First-principles data

r²SCAN gives the v_N-Ge_Al associate in wurtzite aluminum nitride (P6₃mc) (spin-polarized, total moment 1 μB at charge state -1 and 0 μB at charge state -2, not the lowest-energy structure but a metastable one at charge state -2) (remark: one charge is never the lowest (negative U)) a mass-weighted displacement ΔQ between charge states -1 and -2 of 3.07 amu^½ Å and a ΔR_max between charge states -1 and -2 of 0.26 Å.